HSE06@PBE run on La2GeBr2, sheet, +2.4% biaxial strain in its plane finished: ionization potential (IP) = 4.81 eV